First-principles data

r2SCAN run on cubic Ta3Ni2Ge (space group Fd-3m) finished: volume = 14.7 Å³/atom